First-principles data

Calculations on In4AsSb3 (C2/m) with PBEsol yield a θD from the mean sound velocity of 182.9 K.